compound	symmetry	case	method	remark	result
SrZrAl8	C2/m	-	PET-OMat-S (machine-learned potential)	-	bulk modulus B 64 GPa
Cd5S2Se2Te	I-4m2	-	PET-OMAD-S+D3(BJ) (machine-learned potential)	-	elastic stiffness c44 20.80 GPa
Ta2W2Mo3	C2/m	(001) in-plane biaxial strain of -2.4%	EAM (force field)	-	volume 15.9 Å³/atom
cubic perovskite PZO	-	-	LAK	doubtful: it includes the strain energy of another functional's geometry	E_form -2.81 eV per atom